First-principles data

With PBEsol+SOC, we obtain for LaNiO2 (R-3m) (on the lattice of GdNiO2) (remark: doubtful) an average DOS within approximately ±0.2 eV of the Fermi level of 1.153 states/eV per atom.
With PBEsol, we obtain for Fe3Ni (Immm) (remark: doubtful) an average DOS within approximately ±0.2 eV of the Fermi level of 1.081 states/eV per atom.
Calculations on Hf₅NbC₃ (P31m) with LDA yield an average DOS within approximately ±0.2 eV of the Fermi level of 0.859 states/eV per atom.
Calculations on YbPd3B (Pm-3m) with PBEsol (remark: doubtful) yield an average DOS within approximately ±0.2 eV of the Fermi level of 0.735 states/eV per atom.
Calculations on Ir₂NiSn (P4/mmm) with LDA+SOC yield an average DOS within approximately ±0.2 eV of the Fermi level of 0.903 states/eV per atom.
With r2SCAN, we obtain for SrCa3Ag4 (P3m1) (on the lattice of SrCa3Cu4) an average DOS within approximately ±0.2 eV of the Fermi level of 0.585 states/eV per atom, an elastic stiffness coefficient c11 of 45.02 GPa, an elastic stiffness coefficient c12 of 46.76 GPa, an elastic stiffness coefficient c13 of 46.85 GPa, an elastic stiffness coefficient c33 of 41.46 GPa and an elastic stiffness coefficient c44 of 13.18 GPa.
Calculations on TiAu₄ (I4/m) (+3% uniaxial strain parallel to [110]) with r2SCAN yield an average DOS within approximately ±0.2 eV of the Fermi level of 0.565 states/eV per atom, a ΔE vs. the undeformed cell of 3.394 meV per atom and a uniaxial stress (tension positive) of 1.959 GPa.
Calculations on Mg2La2Pt3 (R-3m) with r2SCAN yield an average DOS within approximately ±0.2 eV of the Fermi level of 0.516 states/eV per atom.